Simulation summary

## Si₀.₅Ge₀.₅(100)-(2×1), with one H on each dimer atom, after adsorbing 4.9 HF per nm², in-plane supercell area: 1.23 nm2
r2SCAN+rVV10 results
remark: a rebuilt layer, which a real surface needn't reach; from a provisional projection; one random arrangement of the alloy
mean H-Si ICOHP (added H bonded to 1 Si): -6.11 eV
mean H-Si bond order ICOBI (added H bonded to 1 Si): 0.93